First-principles data

At the transition-state theory on optB88-vdW//r2SCAN+rVV10 level, the reaction [C4H11O2Si]* + Mo(CO)6 → [C4H11O2Si]Mo(CO)5* + CO at a full inhibitor layer of butyltrihydroxysilane (bound by Si(nBu)(OH)3 + H* → SiC4H11O2* + H2O; 2.8 per nm²), less one molecule per cell, on amorphous SiO2 with 4.1 OH per nm² (1.45 nm² cell, gas at 10 Pa) (remark: not checked against measurements; one patch of a glass that a learned potential made; the slab has a lower form; with estimated vibrations) shows a log10 of the net rate per site in s⁻¹ at 150 °C, for this reaction in the absence of competing ones of -4.8, a log10 of the net rate per site in s⁻¹ at 250 °C, for this reaction in the absence of competing ones of -3.9 and a log10 of the net rate per site in s⁻¹ at 350 °C, for this reaction in the absence of competing ones of -3.2.

According to transition-state theory on r2SCAN+rVV10, the reaction [C6H15O3Si]* + Hf(OtBu)4 → OtBu* + [C6H15O3Si]Hf(OtBu)3* (Hf(OtBu)4 = tetrakis(tert-butoxo)hafnium) at a full inhibitor layer of trimethoxy(propyl)silane (bound by Si(nPr)(OMe)3 → SiC6H15O3* + ½ H2; 1.9 per nm²), less one molecule per cell, on clean ruthenium (0001) surface (in-plane cell area 1.57 nm², pressure of the gas 10 Pa) (remark: not checked against measurements; an unconfirmed saddle; other bonds change too; with estimated vibrations) has a log10 of the net rate per site in s⁻¹ at 150 °C, for this reaction in the absence of competing ones of -16.9, a log10 of the net rate per site in s⁻¹ at 250 °C, for this reaction in the absence of competing ones of -14.7 and a log10 of the net rate per site in s⁻¹ at 350 °C, for this reaction in the absence of competing ones of -13.2.